DFT results

BaCaNH [P63mc] / GGA-PBEsol / formation energy -0.58 eV per atom
C10H6Cl2CuI4N2 [P-1] / vdW-DF-C09 (remark: doubtful: it includes the strain energy of another functional's geometry) / formation energy 0.00 eV per atom
B5P2AsSb2 [R3m], R3m ordering, 12% unlike pairs / PET-OMAD-S (machine-learned potential) / formation energy 0.08 eV per atom
Zn7Ba2Ge [P-4m2] / vdW-DF-C09 (remark: doubtful: it includes the strain energy of another functional's geometry) / formation energy -0.20 eV per atom
CrLiSe2 [R-3m] / OFR2 / formation energy -0.95 eV per atom
Ni4TiSi3 [Cmm2] / WC (remark: doubtful: it includes the strain energy of another functional's geometry) / formation energy -0.48 eV per atom
Ir7Ge2Si2 [P3m1] / vdW-DF-cx (remark: doubtful: it includes the strain energy of another functional's geometry) / formation energy -0.07 eV per atom
Zn2Nb3 [I4/mmm] / PET-MAD-S 1.6 (machine-learned potential) / formation energy 0.00 eV per atom
Hg2SnSTe2 [P3m1] / GGA-PBEsol / formation energy -0.17 eV per atom
GaHfSc [P4/nmm] / PET-MAD-S 1.6 (machine-learned potential) / formation energy -0.44 eV per atom
InMg2O4 [I4/mmm] / r2SCAN+D3(BJ) (remark: doubtful: it includes the strain energy of another functional's geometry) / formation energy -1.64 eV per atom
TiPd2Ag4 [C2/m] / BEEF-vdW / formation energy -0.14 eV per atom
Ti2ScCaBa2O9 [P-3m1] / MACE-MPA-0 (machine-learned potential) / formation energy -3.14 eV per atom
Cu7Au3 [C2/m] / vdW-DF3-opt2 (remark: doubtful: it includes the strain energy of another functional's geometry) / formation energy -0.03 eV per atom
C10H10At2N2Pd [C2/m] / mBEEF (remark: doubtful: it includes the strain energy of another functional's geometry) / formation energy -0.12 eV per atom
Pb5Mg2S5Se2 [Cm] / SCAN (remark: doubtful: it includes the strain energy of another functional's geometry) / formation energy -0.86 eV per atom
Cu4Cr [I4/m] / SevenNet-l3i5 (machine-learned potential) / formation energy 0.16 eV per atom
double perovskite NiMnSc2O6 / GGA-PBEsol / formation energy -2.51 eV per atom
Al4BN4Sb [R3m] / GGA-PBEsol / formation energy -0.84 eV per atom
Ti2MgB6 [P6/mmm] / AM05 (remark: doubtful: it includes the strain energy of another functional's geometry) / formation energy -0.74 eV per atom
GaNa3I4 [I4/mmm] / HSE06 hybrid DFT / formation energy -1.20 eV per atom
NdOBiS2 [P4/nmm] / rev-vdW-DF2 / formation energy -1.84 eV per atom
FeMn4Ta5 [P4/mmm] / PET-OMat-S (machine-learned potential) / formation energy -0.27 eV per atom
ScZrP2 [Fd-3m] / AM05 (remark: doubtful: it includes the strain energy of another functional's geometry) / formation energy -1.48 eV per atom
ZrYGe [P4/nmm] / r2SCAN meta-GGA / formation energy -0.83 eV per atom
PdHfSb [P-62m] / TM / formation energy -0.65 eV per atom
Ni5Cu5Co2 [C2/m] / SevenNet-0 (machine-learned potential) / formation energy 0.06 eV per atom
Pb2AgAu2Cu3 [Amm2] / PET-OMat-S (machine-learned potential) / formation energy 0.08 eV per atom
SnCr2Ag2S6 [C2/m], C2/m ordering, 33% unlike pairs / MACE-MPA-0 (machine-learned potential) (remark: doubtful: the cells may differ in a second way, such as a distortion that only some of them made, so their differences needn't come from the stated change) / formation energy -0.45 eV per atom
Ti2TaAl [P4/mmm] / mBEEF / formation energy -0.22 eV per atom
K4Na2AsBi [P-6m2] / HSE06 hybrid DFT / formation energy -0.43 eV per atom
WTi3N6 [Cmc21] / GGA-PBEsol / formation energy -1.09 eV per atom